Calculated properties

MgZn4Se3Te2 (Cm, #8), -2% equibiaxial strain in (001) | r2SCAN (remark: without LO-TO splitting) | top optical phonon 302 cm-1
CsNa2BiF6 (R3, #146) | PET-MAD-S 1.6 (machine-learned potential) (remark: without LO-TO splitting) | top optical phonon 424 cm-1